Simulation summary

Task: estimate the r2SCAN+rVV10 result for a short-circuited CoAl/BaTiO$_{3}$/CoAl (001) heterostructure with Co-terminated CoAl and with BaTiO$_{3}$ in the tetragonal P4mm phase (ferroelectric thickness 17 cation layers, TiO$_{2}$ terminal planes, CsCl-structure CoAl contacts strained to match the film, ideally abrupt interfaces, one domain) (remark: not checked against measurements).
Answer: lower principal strain of the electrode to fit the film (positive if tensile) -0.5 % and higher principal strain of the electrode to fit the film (positive if tensile) -0.5 %

Q: What does r2SCAN+rVV10 give for the short-circuited Ru(0001)/Pca2_1-Hf$_{0.5}$Zr$_{0.5}$O$_{2}$(111)/Ru(0001) heterostructure (8 cation layers, ordered alloy, hcp Ru strained to match the film, abrupt interfaces, single domain, polarization referenced to cubic fluorite) (remark: not checked against measurements)?
A: The lower principal strain of the electrode to fit the film (positive if tensile) is -0.1 % and the higher principal strain of the electrode to fit the film (positive if tensile) is 2.6 %.

Task: estimate the r2SCAN+rVV10 result for FE Hf$_{0.5}$Zr$_{0.5}$O$_{2}$(001) (Pca2_1) between (001)-oriented molybdenum plates with no voltage across them (8 cation layers thick, ordered alloy, bcc Mo strained to match the film, abrupt interfaces, single domain, polarization referenced to cubic fluorite) (remark: not checked against measurements).
Answer: lower principal strain of the electrode to fit the film (positive if tensile) 1.4 % and higher principal strain of the electrode to fit the film (positive if tensile) 5.6 %

Task: estimate the r2SCAN+rVV10 result for a SrRuO$_{3}$/t-BaTiO$_{3}$ (P4mm)/SrRuO$_{3}$ (001) junction with SrO-terminated electrodes at zero bias (short circuit) (17-cation-layer film, TiO$_{2}$ termination, biaxial epitaxial strain of -3%, SrRuO$_{3}$ (cubic perovskite) strained to the film lattice, abrupt monodomain model) (remark: not checked against measurements).
Answer: lower principal strain of the electrode to fit the film (positive if tensile) -1.9 % and higher principal strain of the electrode to fit the film (positive if tensile) -1.9 %

Task: estimate the r2SCAN+rVV10 result for the Mo(110)/wz-AlN(0001)/Mo(110) heterostructure under short-circuit conditions (8 cation layers thick, bcc Mo strained to match the film, abrupt interfaces, single domain) (remark: not checked against measurements).
Answer: lower principal strain of the electrode to fit the film (positive if tensile) -1.3 % and higher principal strain of the electrode to fit the film (positive if tensile) 0.8 %

Task: estimate the r2SCAN+rVV10 result for a shorted capacitor of tetragonal (P4mm) KNbO3 (001) between Ir-ended IrAl(001) electrodes (17 cation planes thick, ending in NbO2, CsCl-type IrAl strained to fit the film, abrupt single-domain model) (remark: not checked against measurements).
Answer: lower principal strain of the electrode to fit the film (positive if tensile) -6.1 % and higher principal strain of the electrode to fit the film (positive if tensile) -6.1 %

Task: estimate the r2SCAN+rVV10 result for an MFM capacitor at 0 V (ferroelectric: tetragonal P4mm BaTiO$_{3}$ (001), both electrodes: Rh (001)) (17 cation planes thick, ending in TiO2, fcc Rh strained to fit the film, abrupt single-domain model) (remark: not checked against measurements).
Answer: lower principal strain of the electrode to fit the film (positive if tensile) 4.5 % and higher principal strain of the electrode to fit the film (positive if tensile) 4.5 %

Task: estimate the r2SCAN+rVV10 result for a short-circuited TiN(111)/Al$_{0.67}$Sc$_{0.33}$N(0001)/TiN(111) capacitor with a wurtzite film and Ti-terminated electrodes (8 cation planes thick, ordered alloy with zigzag chains of the rarer cation, at -1% biaxial strain, rock-salt TiN strained to fit the film, abrupt single-domain model) (remark: not checked against measurements).
Answer: lower principal strain of the electrode to fit the film (positive if tensile) -6.5 % and higher principal strain of the electrode to fit the film (positive if tensile) -6.1 %

Q: What does r2SCAN+rVV10 give for an MFM capacitor at 0 V (ferroelectric: tetragonal P4mm KNbO$_{3}$ (001), both electrodes: Pd (001)) (16 cation planes thick, ending in NbO2 below and KO above, fcc Pd strained to fit the film, abrupt single-domain model) (remark: not checked against measurements)?
A: The lower principal strain of the electrode to fit the film (positive if tensile) is 1.8 % and the higher principal strain of the electrode to fit the film (positive if tensile) is 1.8 %.

Q: What does r2SCAN+rVV10 give for a short-circuited TiC(111)/AlN(0001)/TiC(111) capacitor with a wurtzite film and C-terminated electrodes (8 cation monolayers, single-domain state, abrupt contacts to rs-TiC strained onto the film) (remark: not checked against measurements)?
A: The lower principal strain of the electrode to fit the film (positive if tensile) is 1.5 % and the higher principal strain of the electrode to fit the film (positive if tensile) is 1.5 %.

Q: What does r2SCAN+rVV10 give for a SrVO$_{3}$/t-PbTiO$_{3}$ (P4mm)/SrVO$_{3}$ (001) junction with SrO-terminated electrodes at zero bias (short circuit) (17 cation-containing layers, TiO$_{2}$ facing the electrodes, cubic SrVO$_{3}$ perovskite strained into registry with the film, atomically abrupt, monodomain) (remark: not checked against measurements)?
A: The lower principal strain of the electrode to fit the film (positive if tensile) is 1.5 % and the higher principal strain of the electrode to fit the film (positive if tensile) is 1.5 %.

Q: What does r2SCAN+rVV10 give for a wurtzite AlN(0001) slab between two IrAl(110) contacts held at equal potential (idealized single-domain stack with sharp interfaces, film of 8 cation planes, its in-plane lattice imposed on IrAl (CsCl prototype)) (remark: not checked against measurements)?
A: The lower principal strain of the electrode to fit the film (positive if tensile) is 3.7 % and the higher principal strain of the electrode to fit the film (positive if tensile) is 5.8 %.

Task: estimate the r2SCAN+rVV10 result for a SrMoO$_{3}$/t-PbTiO$_{3}$ (P4mm)/SrMoO$_{3}$ (001) junction with MoO$_{2}$-terminated electrodes at zero bias (short circuit) (17 cation-containing layers, PbO facing the electrodes, cubic SrMoO$_{3}$ perovskite strained into registry with the film, atomically abrupt, monodomain) (remark: not checked against measurements).
Answer: lower principal strain of the electrode to fit the film (positive if tensile) -2.6 % and higher principal strain of the electrode to fit the film (positive if tensile) -2.6 %